r²SCAN+D3(BJ) predicts that sulfur-site phosphorus (P_{S}) (site 5 of 5) in triclinic ordered SnS1.25Se0.75 [P1] (1 in 10) (remark: doubtful: it includes the strain energy of another functional's geometry) has a substitution energy of 2.4 eV.